{"formula": "a single Co adatom on Ru(0001) with Pt in a quarter of its top layer", "xc": "transition-state theory on RPBE with r²SCAN+rVV10's prefactor", "remark": "not checked against measurements; the added element's arrangement is assumed", "rate per path of hopping in the easiest direction (25 °C) [s⁻¹]": 16000, "rate per path of hopping in the easiest direction (100 °C) [s⁻¹]": 710000, "rate per path of hopping in the easiest direction (250 °C) [s⁻¹]": 5.4e+07, "rate per path of hopping in the easiest direction (400 °C) [s⁻¹]": 5.9e+08}